According to HSE, interstitial silver (Agᵢ) in FeSi-type RuSi (#198) (remark: a lower state may be missing; the guest may have taken a host atom's site; this method missed its lab check) has a maximum stable charge state of 1 e.
At the r²SCAN level, C substituting for O near the a-Al₂O₃/a-InGaZn₄O₇ interface (distance from interface 1 into the amorphous Al₂O₃: 0.3 Å) (remark: one site in one model; a metastable level in HSE06; includes a wider rearrangement of the stack; the same calculation in HSE06 missed its lab check) shows a +4/+3 CTL referenced to the VBM of amorphous InGaZn₄O₇ of 1.14 eV and a +3/+2 CTL referenced to the VBM of amorphous InGaZn₄O₇ of 1.08 eV.
According to ωB97M-V with measured sublimation enthalpies, the reaction CoCp(CO)2(g) + 5 O2(g) → Co(s) + 5 CO2(g) + 2 CO(g) + 5/2 H2(g) (remark: this method missed its lab check) has an enthalpy change of the reaction at 298 K of -21.33 eV.
According to r²SCAN on HSE06 geometries, magnesium-site chromium (CrMg) in MgO (#225) (charge +2, spin 1, about C2h symmetry, nucleus: Mg with 6 O at 2.06 to 2.14 Å, 3.01 Å from the atom with the most spin, mean of 8 alike) has a ²⁵Mg quadrupolar coupling constant CQ of -1.76 MHz and a local spin population from Voronoi analysis of 0.002 electrons.
At the r²SCAN level, interstitial beryllium adjacent to gallium-site boron (Beᵢ–B_{Ga}) in wurtzite GaN (#186) (charge 0, C1 but nearly Cs symmetry, local vibrational mode: the 4th highest of 13) shows a harmonic vibrational wavenumber of 848 1/cm and an ω_harm (defect B: ¹¹B → ¹⁰B) of 851 1/cm.
According to PBEsol on HSE06 geometries, zirconium-site cadmium (CdZr) in monoclinic ZrO₂ (charge -1, spin 1/2, about C1 symmetry, nucleus: Zr with 7 O at 2.10 to 2.17 Å, 2.1 Å from the atom with the most spin) (remark: this charge is never the stable one; the isotropic part lacks core polarization) has a Zr-91 spin-dipolar hyperfine constant A_dip (A∥ = A_iso + 2A_dip) of -0.24 MHz.
At the r²SCAN-D4/SMD//B3LYP-D4 level, aqueous Si-O bond rupture in the Si(NH₂)₂(OH)-OSiH₃ cluster model of Si oxynitride with H₃PO₄ and H₃O⁺ as co-reactants (explicit solvation by 3 extra waters, 1 molar etchant in preassociated form, associative channel) (remark: this method missed its lab check) shows a G_rel of the 3rd intermediate (adduct, T = 25 °C, zero at isolated reactants) of -27.6 kJ/mol, a G(INT4, adduct) − G(separated reactants) at 25 °C of -84.7 kJ/mol, a Gibbs energy of the fifth transition state relative to the separated reactants (Si-O forms, 25 °C) of -53.5 kJ/mol, a Gibbs free energy of the fifth intermediate (adduct) relative to the separated reactants at 25 °C of -77.9 kJ/mol, a G_rel of intermediate 6 (adduct, 25 °C, zero at isolated reactants) of -79.7 kJ/mol and a ΔG(INT7) vs. separated reactants (adduct, 25 °C) of -59.7 kJ/mol.
According to HSE06 on r²SCAN geometries, an O atom (neighbours In at 2.11 Å (which has 6 O), In at 2.11 Å (4 O), In at 2.12 Å (5 O), In at 2.44 Å (6 O); 2.63 Å from the defect) at interstitial H (charge -1; as H on metal; nearest metals In at 1.8 Å, In at 1.9 Å, In at 3.0 Å, In at 3.4 Å and Zn at 3.7 Å) in amorphous indium-zinc oxide (2:1 In:Zn) (remark: such values missed their lab check; a learned potential made the glass; usually not the lowest form at this charge; includes a lasting rearrangement of the glass) has a NQCC C_Q for ¹⁷O of 3.45 MHz and an asymmetry ηQ of the quadrupole coupling tensor of 0.48.
At the r²SCAN+rVV10 with HSE06 band edges level, hafnium-site lead (PbHf) in 1T-HfS₂ (#164) (remark: a charge may not be stable) shows a ZPL position for electron capture by a center of charge -1 of 0.94 eV, a Franck–Condon relaxation energy on electron trapping by the -1 charge state of 0.29 eV, a mean phonon energy Eph for capture of an electron by the -1 charge state of 30 meV, a lower bound on the Huang–Rhys factor S for electron capture in charge state -1 of 9.6, a classical barrier height Eb for radiationless electron capture at defect charge -1 of 0.36 eV and an emission bandwidth at 300 K for electron capture by a center of charge -1 of 0.31 eV.
At the DFT-LDA level, perovskite (BaZrO₃)_8 containing 1 substitutional Zn at Ba positions (stress-free, space group P1, pseudocubic axes a ≤ b ≤ c, single domain at 0 K and fixed strain) (remark: the same calculation in r2SCAN+rVV10 missed its lab check; the cell is polar, so this may be a frozen ferroelectric's response) shows an average static dielectric constant of 34.6, a total (electronic + ionic) dielectric constant along a of 35.2, a static κ along the b axis of 35.3 and a static permittivity parallel to the c axis of 33.2.
According to ωB97X-D3(BJ), the gas-phase ligand exchange Pt(CH3)2(cod) + GeH4 → PtH(CH3)(cod) + GeH3CH3 (cod: 1,5-cyclooctadiene) has an entropy change at 298 K and 1 bar from the separated reactants to the singlet activated complex of step 2 of 2 of -167.7 J/(mol K) and a change in zero-point energy from the free reactants to the transition state of step 2 of 2 on the singlet surface of 9.4 kJ/mol.
At the r²SCAN+rVV10 level, the band of the skeletal bend at N bonded to two C, Hf and Ir (mixed with the skeletal bend at Hf bonded to three Ir and three N; the lower in wavenumber of 2 such; 2 modes per cell) at the reacting site after the step Hf(NMe2)4 → Hf(NMe2)3* + NMe2* on adsorbate-free Ir(111) (slab model with a cell area of 1.0 nm²) (remark: the product may have lower forms) shows a participation of the named motion in the band of 46 %.
According to r²SCAN+rVV10, the band of the O-H stretch of hydrogen-bonded OH bonded to Si (the higher in wavenumber of 2 such; one mode per cell) at the reacting site after the step Si-O-H* + HfCl4 → Si-O-HfCl3* + HCl (earlier: SiCl4 binds at O-H and loses Cl as HCl, then H2O replaces the grafted group's Cl with OH, releasing HCl (three times)) on α-cristobalite SiO2(101) with 4.9 single silanols per nm² (1.6 nm² cell) (remark: the product may have lower forms) has a ⟨d⟩ of the stretching bonds of 0.974 Å, a Cartesian force constant of the bonded pair projected onto the bond axis of 43.6 eV/Å² and a HB length (H...O) of 1.93 Å.
According to harmonic transition-state theory on r²SCAN+rVV10//rev-vdW-DF2, Al(C₂H₅)₂Cl(a) → Al(C₂H₅)Cl(a) + C₂H₅(a), RuAl(110), Al/Ru termination (remark: the same calculation in rev-vdW-DF2 missed its lab check on barriers; the slab's lower magnetic state isn't used) has a lg(k_fwd/s⁻¹) at 200 °C of 10.5, a lg(k_fwd/s⁻¹) at 300 °C of 11.0, a lg(k_fwd/s⁻¹) at 400 °C of 11.3, a log10 of the reverse rate constant in s⁻¹ at 300 °C, per site at unit coverages of 8.4 and a log10 of the reaction probability per gas-surface collision at 300 °C of 0.0.
At the r²SCAN level, tin-site chromium (CrSn) in rutile SnO₂ (net spin moment: 1 μB for charge +1, 2 μB for charge 0) (remark: the spin is unsure; such energies were too low in their lab check) shows a vertical transition energy for radiative electron capture, initial charge state +1 of 0.91 eV and a vertical photoionisation energy for hole release from charge state +1 of 0.87 eV.
At the r²SCAN+rVV10//rev-vdW-DF2 level, SiH₃Cl(ads) → SiH₃(ads) + Cl(ads) on tetragonal WSi₂(112) (Si termination, Si precoverage 14.5 nm⁻²) (periodic surface cell of 1.24 square nanometres) (remark: the same calculation in rev-vdW-DF2 missed its lab check on clean surfaces' barriers; the surface itself rearranges; the layer rearranges into a lower form than its reference; an adsorbed state may be short-lived; the search may have missed a lower arrangement of the layer) shows a transition-state energy relative to the adsorbed reactant of 0.58 eV.